Calculated properties

r2SCAN+U run on MgVO₃ [Cmcm] finished: stiffness matrix element C44 = 19.5 GPa, stiffness matrix element C55 = 24.5 GPa, stiffness matrix element C66 = 19.3 GPa
DFT-r2SCAN run on Mg4PdCu [I422] finished: lightness in the CIE L*a*b* color space = 93, a* coordinate in CIELAB color space = -2, b* = 6, chroma in the CIE L*a*b* colour space = 6
r2SCAN+rVV10 run on PdV₄Te₈ [R-3m] finished: net magnetic moment μ = 0.11 μ_B/atom
DFT-r2SCAN run on Tm₅Ir₃ [P6₃/mcm] finished: interband ε2 at 3 eV = 16, interband ε2 at 5 eV = 6.9
DFT-r2SCAN run on LaAg₂Zn₄ [I4/mmm] finished: closest Zn–Zn contact distance = 2.56 Å, closest Ag–Ag contact distance = 2.71 Å, dNN(La–Zn) = 3.02 Å
r2SCAN+U+rVV10 shifted to the HSE06 gap run on TlPbMnCl₅ [C2/c] finished: n(589 nm) nearly ⊥ ab = 1.91, index of refraction at 589 nm along a principal axis tilted 10° from a = 1.93, RI at 589 nm (along b) = 1.96
DFT-r2SCAN run on EuAu3 [Cmcm] finished: closest Au–Au contact distance = 2.75 Å, dNN(Eu–Au) = 3.12 Å
DFT-r2SCAN run on Ti5Zn4Ga [P4/mmm] finished: interband ε2 at 3 eV = 15, interband ε2 at 5 eV = 6.8
DFT-r2SCAN run on Ba₄Pd₂Au [I-42d] finished: dNN(Ba–Pd) = 3.16 Å, dNN(Ba–Au) = 3.27 Å
DFT-r2SCAN run on Sr₂CaSi₆ [P6/mmm] finished: formation energy = -0.34 eV atom⁻¹
DFT-r2SCAN run on CoZn₆ [Cmmm] finished: formation energy = -0.01 eV atom⁻¹
r2SCAN+rVV10 run on TiTe5 [Cm] finished: electron effective mass along b = 0.15 mₑ, me* (4° from [100]) = 0.19 mₑ, electron effective mass at 4° from the normal to the ab plane = 1.5 mₑ
r2SCAN+U run on CaFeGe₂O₆ [C2/c] finished: energy above hull (E_hull) = 6 meV/atom, mass density = 4.60 g/cm3
DFT-r2SCAN run on ScZnGa [P-6m2] finished: ε1 at 633 nm = -0.13, imaginary permittivity ε″ at 633 nm = 14
r2SCAN+rVV10 run on Cs₃YNp₂Se₆ [C2/m] finished: electron band mass = 0.44 mₑ
DFT-r2SCAN run on Ni2ZrSi [P63/mmc] finished: mean interband ε″ (800–2500 nm) = 23